First-principles data

r²SCAN run on HfNI (R-3m) finished: modulus of rigidity = 20 GPa, Young's modulus = 50 GPa
r2SCAN+U run on CaCo3V4O12 (P1) (remark: the magnetic order is undecided) finished: magnetic moment per atom = 0.00 μ_B/atom
GGA-PBEsol run on W3MoN6 (P63/mcm), rich: N finished: γ (most stable face and termination, N-rich limit) = 2.20 J/m2
r²SCAN run on PdPtHg2 (151) surface (Cmcm) finished: work function = 4.62 eV
r²SCAN run on Mn3Co12Ir17B (P3m1) finished: modulus of rigidity = 130 GPa, Young's modulus = 334 GPa
r²SCAN run on Mn3GeC (Pm-3m) finished: site magnetic moment (max.) = 3.00 μB, saturation magnetization = 0.00 T, absolute value of the spin polarization at E_F = 0.00 %, energy of the lowest non-ferromagnetic order relative to the ferromagnetic state = -57 meV per magnetic atom
r²SCAN run on Sr9Ge2S8 (P2) finished: density ρ = 3.58 g/cm3, E_hull (compound itself excluded from the hull) = 107 meV/atom, cohesive energy = 4.56 eV per atom
HSE run on AgGePH3I2Br (Cc) finished: magnetic moment per atom = 0.00 μ_B/atom